formula	symmetry	case	theory	remark	substitution energy E_sub [eV]
La3Zn2	I4/mmm	Hf substitutional on La (Hf_La) (13-fold site), 1-in-15 replacement	optB88-vdW	doubtful: it includes the strain energy of another functional's geometry	0.83
Ti2TlC	P63/mmc	Si substitutional on C (Si_C), 1-in-8 replacement	SG4	-	2.80